Simulation summary

With r2SCAN meta-GGA, we obtain for WMnGaC (tungsten manganese gallium carbide) (P-6m2) a density of electronic states g(E) within roughly 0.2 eV on either side of the Fermi level of 0.526 states/eV per atom, a spin polarisation near the Fermi level of -5.86 % and a maximum site-projected spin moment of 2.774 Bohr magnetons.
With HSE06 hybrid DFT, we obtain for NiZnC4N4 (P42/mcm) (at 6 GPa) a calculated band gap of 4.9 eV.